DFT results

According to CCSD(T)//PBE0-D3(BJ), the gas-phase reaction ZrCl3(NHEt) → ZrHCl3 + HN=CHMe (remark: not checked against measurements) has a heat of reaction at 298 K (ΔH, negative if exothermic) of 222.0 kJ/mol.

At the PW6B95-D3(BJ)//ωB97X-D3(BJ) level, the gas-phase ligand exchange Ru(C2H5)Cp(CO)2 + BH3 → RuHCp(CO)2 + BH2CH2CH3 (remark: not checked against measurements) shows a heat of reaction ΔH at 298 K of -79.6 kJ/mol.

At the PBE0-D3(BJ) level, the gas-phase reaction Al(C2H5)2(acac) → AlH(C2H5)(acac) + C2H4 (acac: acetylacetonate) (remark: not checked against measurements) shows a ΔH_rxn at 298 K of 135.4 kJ/mol and a ΔrS(298 K, 1 bar) of 157 J/(mol K).

According to optB88-vdW//PBE0-D3(BJ), the gas-phase reaction CH2C(NH2)NH2 → CHCNH2 + NH3 (remark: not checked against measurements) has a ΔH_rxn at 298 K of 166.0 kJ/mol.